Computed values

[DFT (PBEsol)] magnesium tin oxide MgSnO3 (space group P21/m): cell volume per atom = 13.2 Å3/atom
[PET-MAD-S 1.6 (machine-learned potential)] ZnCd3Se3Te (space group Pm): cell volume per atom = 28.7 Å3/atom
[HSE06 hybrid DFT] hafnium titanium carbide HfTi2C3 (space group P3m1): cell volume per atom = 12.9 Å3/atom
[r2SCAN meta-GGA] SrZn3O4 (space group Pm-3m): cell volume per atom = 11.9 Å3/atom
[HSE06 hybrid DFT] AlInPAs (space group Pmm2): cell volume per atom = 24.2 Å3/atom
[PET-OMat-S (machine-learned potential)] RbHS (space group P21/m): cell volume per atom = 27.7 Å3/atom
[MACE-MPA-0 (machine-learned potential)] LiSc2NbO6 (space group R3), +4.5% biaxial strain in the (0001) plane: cell volume per atom = 12.8 Å3/atom
[DFT (PBEsol)] tin magnesium sulfide Sn4MgS5 (space group R-3m): cell volume per atom = 22.6 Å3/atom
[r2SCAN+rVV10] MnScAsO (space group P4/nmm), (001) biaxial strain, ε = +0.5%: cell volume per atom = 15.0 Å3/atom
[r2SCAN+rVV10] intermetallic Nb4Mn (space group I4/m): cell volume per atom = 16.4 Å3/atom
[SG4] magnesium zinc telluride Mg5ZnTe6 (space group P-31m), +2% axial strain in the [0001] direction: cell volume per atom = 25.3 Å3/atom
[DFT (PBEsol)] cesium copper carbide CsCuC2 (space group P4/mmm): cell volume per atom = 27.5 Å3/atom
[SG4] Ga2InAs2Sb (space group Cm): cell volume per atom = 26.4 Å3/atom
[DFT (PBEsol)] Al4Ga2P3As3 (space group P3m1): cell volume per atom = 21.5 Å3/atom
[AM05] calcium vanadium oxide Ca5VO6 (space group C2/m), +2% axial strain in the [010] direction (remark: not the ground state): cell volume per atom = 12.9 Å3/atom
[DFT (PBEsol)] manganese silicide MnSi2 (space group P6222): cell volume per atom = 11.5 Å3/atom
[HSE06 hybrid DFT] molybdenum boride Mo3B4 (space group Immm): cell volume per atom = 9.5 Å3/atom
[HSE06 hybrid DFT] intermetallic MoRh2Cu (space group Pmmm): cell volume per atom = 13.5 Å3/atom
[r2SCAN meta-GGA] cadmium mercury selenide Cd3Hg2Se5 (space group R3m): cell volume per atom = 29.1 Å3/atom
[OFR2] Ba2CaAl2As4 (space group C2/m): cell volume per atom = 26.3 Å3/atom
[HSE06 hybrid DFT] Mg4RhPd (space group P4/mmm): cell volume per atom = 17.5 Å3/atom
[HSE06 hybrid DFT] intermetallic TiCu7 (space group Fm-3m) (remark: doubtful): cell volume per atom = 12.8 Å3/atom
[r2SCAN meta-GGA] intermetallic Ni2AuCd (space group P4/mmm): cell volume per atom = 14.2 Å3/atom
[HSE06 hybrid DFT] intermetallic WMo2Cr (space group P4mm): cell volume per atom = 14.5 Å3/atom